Calculated properties

- o-hafnium oxide (space group Pca21, #29), oxygen monovacancy (VO), charge -1, spin 1/2, on the O site with 4 Hf at a mean 2.18 Å, about C1 symmetry, nucleus: Hf with 6 O at 2.10 to 2.22 Å, 3.31 Å from the atom with the most spin: HSE (remark: hardly checked against measurements for such a metal; the electron may be partly the host's own; the orbital term is left out, and may be large; the isotropic part lacks core polarization) principal ¹⁷⁷Hf hyperfine value (smallest in size) -9.89 MHz, principal ¹⁷⁷Hf hyperfine value (middle in size) -22.2 MHz, principal ¹⁷⁷Hf hyperfine value (largest in size) -29.5 MHz